Cd1 Cu2 Se4 Si1 (Pmn2₁, No. 31), Au at the Cd position, 1 in 4
functional: GGA-PBEsol
substitution energy E_sub: 1.38 eV

C1 Mn2 Sc1 Si2 Y1(010) surface (Cm, No. 8), 3.7 Å film
functional: HSE06 hybrid DFT
remark: doubtful: it includes the strain energy of another functional's geometry
specific surface energy: 1.49 J m-2

Zr2Ta2MoC5 (C2/m), neutral C vacancy (next to 3 Mo and 3 Zr), 30-atom cell
functional: MS-B86bl
N(E) within ~0.4 eV of EF: 0.328 states/eV per atom

La3 O6 Sc1 Y2 (C2/m, No. 12)
functional: AM05
remark: doubtful: it includes the strain energy of another functional's geometry
heat of formation: -2.81 eV atom⁻¹

Zr2Sn (P63/mmc), (11-20) surface, 10.0 Å film
functional: HSE06 hybrid DFT
calculated band gap: 0.00 eV

YSc2N3 (P21/m)
functional: r2SCAN meta-GGA
heat of formation: -2.07 eV atom⁻¹

Au1 Cu2 Ni8 (C2/m, No. 12)
functional: GGA-PBEsol
N(E) within ~0.4 eV of EF: 1.396 states/eV per atom
spin polarisation near the Fermi level: -51.82 %
maximum local spin moment: 0.588 μB
ΔH_mix relative to Ni₈Cu₃ (C2/m) and Ni₈Au₃ (C2/m): -2.348 meV per atom

Ba1 Gd1 O2 (R-3m, No. 166)
functional: SevenNet-l3i5 (machine-learned potential)
arithmetic mean of the Voigt and Reuss shear moduli: 42.34 GPa
aggregate Young's modulus Y (VRH): 108.8 GPa
C11: 157.4 GPa
C12: 56.75 GPa
C13: 52.52 GPa
C33: 125.9 GPa